Simulation summary

crystal & symmetry & system & theory & result \\
\hline
PdZrHfMg & P4mm, #99 & (1 1 0) face, 11.5 Å thick film & HSE & calculated electronic band gap 0.00 eV \\
Bi₂Sb₄S₃Te₆ & Cm, #8 & nanosheet, 1 layer thick & HISS & calculated smallest direct gap 1.309 eV; hole effective mass m_h* harmonically averaged over directions 0.247 m_e \\